First-principles data

At the optB88-vdW//r2SCAN+rVV10 level, the reaction O-H* + MoO2Cl2 → O-MoO2Cl* + HCl at a full inhibitor layer of butylphosphonic acid (bound by BuPO3H2 + OH* → PC4H10O3* + H2O; 3.4 per nm²), less one molecule per cell, on amorphous TiO2 surface with an OH density of 4.1 nm⁻² (1.46 nm² periodic slab model) (remark: not checked against measurements; a lower path may exist; an unconfirmed saddle; one patch of a glass that a learned potential made; the reference layer relaxed to a lower form) shows a transition-state energy (relative to the separated reactants) of 0.34 eV, an activation barrier (from the adsorbed state) of 1.24 eV and a shift of the transition-state energy by the inhibitor (inhibited less uninhibited surface, each at its best site) of 1.11 eV.

At the ωB97M-V//ωB97X-D3(BJ) level, the gas-phase fragmentation of the rearranged ZrHCl3⁺ cation to Cl⁺ and neutral ZrHCl2 (remark: not checked against measurements) shows a dissociation energy at 0 K of 8.21 eV.

At the r2SCAN+rVV10 level, pyridine adsorbed on bare β-Mo2N(001) (molecular adsorption, coverage 0.69 nm⁻²) (remark: this method missed its lab check; the surface is metastable, as it has a lower form) shows an adsorption energy (negative if bound) of -3.05 eV.

At the DFT-HSE06 level, an O vacancy holding one H in amorphous In2O3 (Fermi level at the conduction band minimum, against ½O2 and ½H2) (remark: a learned potential made the glass; not checked against measurements; only 7 of 21 sites gave a value; some of its traps are shallow in r2SCAN, and may ionise in a larger cell) shows a standard deviation over sites of the formation energy (charge -1) of 0.48 eV.

According to DFT-r2SCAN, a substrate-free layer, 0.68 nm thick, parallel to the (112) plane of NbAs in I41md, No. 109 (6 atomic layers thick, inequivalent surfaces, Nb termination on top, current in the [11-1] direction at 300 K) (remark: not checked against measurements; magnetic here, unlike the bulk, perhaps spuriously; functionals differ widely on its moments) has a ballistic conductance per width (Fermi level shifted by -0.2 eV) of 2.01 G₀/nm, a ballistic conductance per width (Fermi level shifted by -0.1 eV) of 1.39 G₀/nm, a ballistic conductance per width (Fermi level shifted by +0.1 eV) of 1.28 G₀/nm and a ballistic conductance per width (Fermi level shifted by +0.2 eV) of 2.06 G₀/nm.

According to harmonic transition-state theory on optB88-vdW//rev-vdW-DF2, the reaction Rh(EtCp)(cod)* + O* → Rh(cod)* + cyclo[C(CH2CH3)(O)CHCHCHCH]* on Rh(111) (cod: 1,5-cyclooctadiene) (remark: the same calculation in rev-vdW-DF2 missed its lab check on barriers; the path may rise further; only an estimate, as no saddle converged) has a log10 of the forward rate constant in s⁻¹ (200 °C, per site at unit coverages) of 5.0, a log10 of the forward rate constant in s⁻¹ (300 °C, per site at unit coverages) of 6.3, a log10 of the forward rate constant in s⁻¹ (400 °C, per site at unit coverages) of 7.2 and a log10 of the backward rate constant in s⁻¹ (300 °C, per site at unit coverages) of -2.6.

At the DFT-HSE06 level, a C dopant on a Sc site in ScAl7N8 in Cm, No. 8 (atomically ordered alloy) (remark: a further charge may be stable; this method missed its lab check) shows a highest stable charge of 1 e and a lowest stable charge of -1 e.

According to DFT-HSE06, a Ga dangling bond (backed by three As) near the interface of HfO2 on GaAs(110) (1.0 Å into the GaAs from interface 2, the lower (110) face of GaAs against HfO2, total charge +1, reaction: Ga-H + H on an anion → bare Ga + H2) (remark: one path at one site in one model; the reactants have a lower arrangement; not checked against measurements) has a forward barrier of 0.09 eV and a reaction energy (final less initial state) of -0.41 eV.